Computed values

Task: estimate the PBEsol result for the calcium iridium copper carbide Ca2IrCuC [P4/mmm].
Answer: cell volume per atom 19.1 A^3/atom